First-principles data

## tungsten occupying one selenium site in a single layer of 2H-WSe<sub>2</sub> in vacuum with both in-plane lattice constants reduced by 2%
rev-vdW-DF2 results
remark: the same atoms are lower as another defect; such values missed their lab check
transition level ε(+1/0) measured from the VBM: 0.54 eV
donor ionization energy (+1/0): 1.01 eV
ε(+1/0) − E<sub>vac</sub>: -4.70 eV
acceptor ionization energy (0/-1): 1.40 eV
transition level ε(0/-1) measured down from the CBM: 0.14 eV
ε(0/-1) − E<sub>vac</sub>: -3.83 eV